Simulation summary

hexagonal Sr₂PdCuAs₂ (space group P6̄m2, #187) was studied in DFT-HSE06, where its calculated Eg equals 0.00 eV.